Ag3 La3 Sb4 [I-43d] by GW (G₀W₀@HSE06) -> calculated band gap 0.98 eV
Cu1 Ni1 Pt1 Sc1 [Pmmm] by HSE12s -> electronic DOS in a window of about ±0.2 eV centered on the Fermi energy 0.183 states/eV per atom